First-principles data

r2SCAN meta-GGA gives La8Ge5As [I-4, No. 82] a ΔH_f of -1.07 eV/atom.
r2SCAN meta-GGA predicts that YSc2N3 [P-3m1, No. 164] has a r2SCAN-BTE phonon thermal conductivity at 300 K, maximised over all directions of 16.39 W/m-K.
HSE06 hybrid DFT gives CdGa4Sb4S [R3m, No. 160] a computed minimum direct energy gap of 0.76 eV.
r²SCAN+rVV10 predicts that Cs2NaBiBr6 [Fm-3m, No. 225] has a conduction-band density of states effective mass of 1.22 m_e, a hole DOS mass of 7.50 m_e, a smallest splitting between the lowest and next conduction bands near the conduction band minimum of 0.91 eV, a smallest principal value of the conduction-band effective mass tensor of 0.47 m_e, a m*_e along the heaviest axis of 0.47 m_e and an abs(E_c↑ − E_c↓) of 0.00 eV.
r2SCAN meta-GGA predicts that Sm3AlO6 [Cmc21, No. 36] has a ΔH_f of -3.66 eV/atom.
r2SCAN meta-GGA gives Hf2Zr2N3 [C2/m] a computed energy gap of 0.00 eV.
r2SCAN meta-GGA predicts that GdMgSn (114) [I4/mmm, No. 139] has a vacuum work function of 3.73 eV.
r2SCAN meta-GGA predicts that MnCuAl2 [I4/mmm] has a G-modulus of 47 GPa and a Young's modulus (Y) of 123 GPa.
evGW0 from r²SCAN gives Li3VSe4 [P-43m, No. 215] an E_g^dir (evGW₀) of 4.06 eV.
r2SCAN meta-GGA gives Sc3MgO (111) [Pm-3m, No. 221] a surface formation energy of 1.35 J m⁻².
r²SCAN+rVV10 gives In5Te [P-1, No. 2] (non-spin-polarized) a calculated density of 7.03 g/cm3, an atomisation energy per atom of 2.73 eV/atom and a D(E_F) of 0.352 per eV per atom.
HSE06 hybrid DFT predicts that SrMgFe(PO4)2 [P-1, No. 2] (temperature: 300) has a four-phonon scattering fraction for heat-carrying phonons at 300 K (BTE, HSE06) of 32.1 % and a phonon MFP at 50% of cumulative κ_L at 300 K from the HSE06 Boltzmann transport equation of 2.2 nm.